First-principles data

## cubic ordered K0.25Na0.75H [No. 221]
DFT (LDA) results
remark: doubtful: it includes the strain energy of another functional's geometry
E_mix (ref. NaH and KH, both Fm-3m): 48.47 meV atom⁻¹